We ran DFT-r2SCAN on BaPt$_{2}$Sn$_{2}$ intermetallic in P2$_{1}$/m and found that its free-carrier plasma energy without interband screening is 3.87 eV, its lowest bare plasma energy over all polarisations is 2.83 eV, its first (lowest) plasmon energy is 11.76 eV, its plasmonic figure of merit −ε′/ε″ at 633 nm is 0.59, its solar-weighted absorptance of an optically thick sample is 39 % and its T$_{vis}$ of a 10 nm film is 35 %.
When NbNiRuZn intermetallic in F-43m is calculated with DFT-r2SCAN, the free-carrier plasma energy without interband screening is 3.71 eV, the first (lowest) plasmon energy is 15.64 eV, the solar-weighted absorptance of an optically thick sample is 44 %, the T$_{vis}$ of a 10 nm film is 15 % and the avg. Im ε$_{inter}$ for λ from 800 to 2500 nm is 24.
When TiMo2CoP4 in P-3m1 is calculated with DFT-r2SCAN, the free-carrier plasma energy without interband screening is 3.73 eV, the lowest bare plasma energy over all polarisations is 3.64 eV, the first (lowest) plasmon energy is 21.48 eV, the solar-weighted absorptance of an optically thick sample is 48 %, the T$_{vis}$ of a 10 nm film is 22 % and the spectral width of the indefinite-permittivity range is 0.00 eV.
We ran DFT-r2SCAN on HfMo$_{2}$Be$_{9}$ intermetallic in R-3m and found that its free-carrier plasma energy without interband screening is 2.21 eV, its lowest bare plasma energy over all polarisations is 2.14 eV, its first (lowest) plasmon energy is 20.49 eV, its solar-weighted absorptance of an optically thick sample is 40 %, its T$_{vis}$ of a 10 nm film is 16 % and its spectral width of the indefinite-permittivity range is 0.00 eV.
We ran DFT-r2SCAN on Ca$_{2}$Ir$_{3}$InGa$_{4}$ intermetallic in P-4m2 and found that its free-carrier plasma energy without interband screening is 4.22 eV, its lowest bare plasma energy over all polarisations is 2.82 eV, its first (lowest) plasmon energy is 14.24 eV, its plasmonic figure of merit −ε′/ε″ at 633 nm is 0.50, its solar-weighted absorptance of an optically thick sample is 35 % and its T$_{vis}$ of a 10 nm film is 28 %.
When Mg6Pt2In in Immm is calculated with DFT-r2SCAN, the free-carrier plasma energy without interband screening is 4.31 eV, the lowest bare plasma energy over all polarisations is 4.16 eV, the first (lowest) plasmon energy is 10.43 eV, the plasmonic figure of merit −ε′/ε″ at 633 nm is 1.2, the solar-weighted absorptance of an optically thick sample is 23 % and the T$_{vis}$ of a 10 nm film is 28 %.
When Ir$_{2}$Zn$_{2}$Ga intermetallic in P4/mbm is calculated with DFT-r2SCAN, the free-carrier plasma energy without interband screening is 4.69 eV, the lowest bare plasma energy over all polarisations is 2.70 eV, the first (lowest) plasmon energy is 14.86 eV, the onset of interband transitions is 0.39 eV, the solar-weighted absorptance of an optically thick sample is 47 % and the T$_{vis}$ of a 10 nm film is 29 %.
We ran DFT-r2SCAN on SrZn2Ga5 in Immm and found that its free-carrier plasma energy without interband screening is 5.07 eV, its lowest bare plasma energy over all polarisations is 3.63 eV, its first (lowest) plasmon energy is 12.83 eV, its plasmonic figure of merit −ε′/ε″ at 633 nm is 0.53, its solar-weighted absorptance of an optically thick sample is 27 % and its T$_{vis}$ of a 10 nm film is 11 %.